## CsCN5O2 in Cc, on the lattice of RbCN5O2
HSE06 results
mean distance to the nearest neighbour: 1.482 Å
mean distance from the Cs site to its 8 nearest neighbours: 3.164 Å

## MnFe2Si3 in Cmmm, #65, in the MnFe2Ge3 lattice
r2SCAN results
mean distance to the nearest neighbour: 2.494 Å
mean distance from the Si site to its 6 nearest neighbours: 2.505 Å

## InS in Pnnm, #58, [001] axis strained by +1.5%, remaining dimensions unchanged
HSE06 results
mean distance to the nearest neighbour: 2.516 Å
shortest distance from In to its first shell of neighbours: 2.516 Å
longest distance from In to its first shell of neighbours: 2.808 Å

## Nb3Ni2 in P6_3/mmc, #194, +3.38% [11-20]/[0001] shear strain
r2SCAN results
mean distance to the nearest neighbour: 2.472 Å
shortest distance from Ni to its first shell of neighbours: 2.459 Å
longest distance from Ni to its first shell of neighbours: 2.554 Å

## SmSeF in P4/nmm, #129, in the SmSF lattice
PBEsol results
mean distance to the nearest neighbour: 2.575 Å
mean distance from the Se site to its 13 nearest neighbours: 3.102 Å

## Sr5Ag in P4/mmm, #123, (100)-plane biaxial strain: +2%, cell clamped out of plane
r2SCAN results
mean distance to the nearest neighbour: 3.779 Å
shortest distance from Sr to its first shell of neighbours: 3.468 Å
longest distance from Sr to its first shell of neighbours: 4.437 Å

## MnFeZn4 in Immm, #71, +2.25% [100]/[001] shear strain
PBEsol results
mean distance to the nearest neighbour: 2.459 Å
shortest distance from Zn to its first shell of neighbours: 2.377 Å
longest distance from Zn to its first shell of neighbours: 2.748 Å

## Sc3N in R-3c, #167, in the Sc3O lattice
r2SCAN results
mean distance to the nearest neighbour: 2.240 Å
mean distance from the N site to its 6 nearest neighbours: 2.240 Å

## K2CuAuBr6 in I4/mmm, #139, in the K2CuAuCl6 lattice
r2SCAN results
mean distance to the nearest neighbour: 2.654 Å
mean distance from the Br site to its first shell of neighbours: 2.457 Å

## LuScTa2O8 in P2, #3, (100)-plane biaxial strain: +1.5%, cell clamped out of plane
r2SCAN results
mean distance to the nearest neighbour: 1.979 Å
shortest distance from Sc to its first shell of neighbours: 2.133 Å
longest distance from Sc to its first shell of neighbours: 2.225 Å

## Cu12Sn3Sb in Fmm2, #42, in the Ag12Sn3Sb lattice
PBEsol results
mean distance to the nearest neighbour: 2.612 Å
mean distance from the Cu site to its 12 nearest neighbours: 2.955 Å

## BiAsTe in Pnma, on the lattice of BiAsSe
r2SCAN results
mean distance to the nearest neighbour: 2.786 Å
mean distance from the Te site to its 2 nearest neighbours: 3.041 Å

## C1b NiMnSb, (001)-plane biaxial strain: +2.25%, cell clamped out of plane
PBEsol results
mean distance to the nearest neighbour: 2.558 Å
shortest distance from Ni to its first shell of neighbours: 2.558 Å
longest distance from Ni to its first shell of neighbours: 2.558 Å

## RuCu3Al in I4mm, #107, in the CoCu3Al lattice
PBEsol results
mean distance to the nearest neighbour: 2.444 Å
mean distance from the Ru site to its 14 nearest neighbours: 2.668 Å

## Li2SrGeS3Se in Cm, on the lattice of Li2BaGeS3Se
HSE06 results
mean distance to the nearest neighbour: 2.421 Å
mean distance from the Sr site to its 8 nearest neighbours: 3.279 Å

## BaMgF4 in Cmcm, #63, [010] axis strained by +3%, remaining dimensions unchanged
HSE06 results
mean distance to the nearest neighbour: 2.090 Å
shortest distance from Ba to its first shell of neighbours: 2.617 Å
longest distance from Ba to its first shell of neighbours: 3.030 Å